{"formula": "FeCo5", "sg": "R32", "case": "Ni substituting for Fe, 1 in 4", "xc": "r2SCAN meta-GGA", "electronic density of states near the Fermi level (within about 0.4 eV) [states/eV per atom]": 0.864, "near-EF spin polarization [%]": -72.75, "net magnetic moment of the simulation cell (spin only) [μ_B]": 43.67, "maximum local spin moment [μ_B]": 2.835}
{"formula": "TiWSi", "sg": "Pnma", "xc": "DFT (PBEsol)", "electronic density of states near the Fermi level (within about 0.4 eV) [states/eV per atom]": 0.468}
{"formula": "CaIrNi", "sg": "C2/m, No. 12", "xc": "r2SCAN+rVV10", "electronic density of states near the Fermi level (within about 0.4 eV) [states/eV per atom]": 0.677}
{"formula": "Ba2TiNbO6", "sg": "Fm-3m", "xc": "DFT (PBEsol)", "electronic density of states near the Fermi level (within about 0.4 eV) [states/eV per atom]": 0.215}
{"formula": "PtPd₈Zn₂", "sg": "C2/m, No. 12", "xc": "DFT-LDA", "electronic density of states near the Fermi level (within about 0.4 eV) [states/eV per atom]": 1.003}
{"formula": "HfSi₂", "sg": "C2/c, No. 15", "case": "Al incorporated on the Hf sublattice, sublattice concentration 1/10", "xc": "DFT (PBEsol)", "electronic density of states near the Fermi level (within about 0.4 eV) [states/eV per atom]": 0.283}
{"formula": "Pd₈ZnIn₂", "sg": "C2/m, No. 12", "xc": "HSE06 hybrid DFT", "electronic density of states near the Fermi level (within about 0.4 eV) [states/eV per atom]": 0.285}
{"formula": "Y₂Cu₄GaAl₃", "sg": "P4̄m2, No. 115", "xc": "optPBE-vdW", "electronic density of states near the Fermi level (within about 0.4 eV) [states/eV per atom]": 0.486}
{"formula": "Mg₂LaAs₂", "sg": "P3̄m1, No. 164", "case": "Sr incorporated on the La sublattice, sublattice concentration 1/9", "xc": "DFT (PBEsol)", "electronic density of states near the Fermi level (within about 0.4 eV) [states/eV per atom]": 0.347}
{"formula": "Pb₃Sn₂HgTe₆", "sg": "P1̄, No. 2", "xc": "HISS", "electronic density of states near the Fermi level (within about 0.4 eV) [states/eV per atom]": 0.172}
{"formula": "Ba₄RhO₆", "sg": "I4/mmm, No. 139", "case": "neutral O vacancy defect (next to 1 Rh), 33 atoms per supercell", "xc": "HSE06 hybrid DFT", "remark": "doubtful: the run may have ended in a false, metastable or unconverged electronic or spin state", "electronic density of states near the Fermi level (within about 0.4 eV) [states/eV per atom]": 0.136}
{"formula": "L11 PtCu", "sg": "R3̄m, No. 166", "case": "Ti incorporated on the Cu sublattice, sublattice concentration 1/16", "xc": "DFT (PBEsol)", "electronic density of states near the Fermi level (within about 0.4 eV) [states/eV per atom]": 0.508}
{"formula": "Mg₃Zn₂Sn", "sg": "P4/mmm, No. 123", "case": "neutral Zn vacancy defect, 54 atoms per supercell", "xc": "r2SCAN+rVV10", "remark": "doubtful", "electronic density of states near the Fermi level (within about 0.4 eV) [states/eV per atom]": 0.294}
{"formula": "VPt₃S₈", "sg": "P3̄m1, No. 164", "xc": "r2SCAN meta-GGA", "electronic density of states near the Fermi level (within about 0.4 eV) [states/eV per atom]": 0.260, "near-EF spin polarization [%]": 69.16, "maximum local spin moment [μ_B]": 1.371}
{"formula": "CaCu₂O₃", "sg": "Pmmn, No. 59", "case": "H incorporated on the O sublattice (4-fold site), 8.33% H-doped", "xc": "rMS-RPBEl", "electronic density of states near the Fermi level (within about 0.4 eV) [states/eV per atom]": 0.270}
{"formula": "Zr₄NbAu₃", "sg": "P4/mmm, No. 123", "case": "W incorporated on the Nb sublattice, sublattice concentration 1/4", "xc": "r2SCAN meta-GGA", "electronic density of states near the Fermi level (within about 0.4 eV) [states/eV per atom]": 1.047}
{"formula": "Ta₃PbS₆", "sg": "P6₃/mcm, No. 193", "xc": "r2SCAN+rVV10+SOC", "electronic density of states near the Fermi level (within about 0.4 eV) [states/eV per atom]": 0.295}
{"formula": "TiPd₆Bi", "sg": "P4/mmm, No. 123", "case": "neutral antisite Ti on the Bi sublattice, 32 atoms per supercell", "xc": "WC", "electronic density of states near the Fermi level (within about 0.4 eV) [states/eV per atom]": 0.491}
{"formula": "Y₂HfN₃", "sg": "P3̄m1, No. 164", "case": "neutral interstitial C atom, 24 atoms per supercell", "xc": "MS-B86bl", "electronic density of states near the Fermi level (within about 0.4 eV) [states/eV per atom]": 0.150}
{"formula": "Ti2AlC", "sg": "R-3m", "case": "neutral N interstitial, 28-atom cell", "xc": "r2SCAN meta-GGA", "electronic density of states near the Fermi level (within about 0.4 eV) [states/eV per atom]": 0.426}
{"formula": "Cs₂WSBr₅", "sg": "I4mm, No. 107", "xc": "DFT (PBEsol)", "remark": "doubtful: the average over energy may be far from the value at the Fermi level itself, and can even change the other way", "electronic density of states near the Fermi level (within about 0.4 eV) [states/eV per atom]": 0.465}
{"formula": "In₃Se₄", "sg": "R3̄m, No. 166", "xc": "DFT-LDA", "electronic density of states near the Fermi level (within about 0.4 eV) [states/eV per atom]": 0.183}
{"formula": "Lu₂ScHfN₄", "sg": "Cmmm, No. 65", "xc": "BEEF-vdW", "electronic density of states near the Fermi level (within about 0.4 eV) [states/eV per atom]": 0.158}
{"formula": "Nb₂PtRh₅", "sg": "P4/mmm, No. 123", "case": "well-separated dopants", "xc": "HSE06 hybrid DFT", "remark": "doubtful: the average over energy may be far from the value at the Fermi level itself, and can even change the other way", "electronic density of states near the Fermi level (within about 0.4 eV) [states/eV per atom]": 0.447}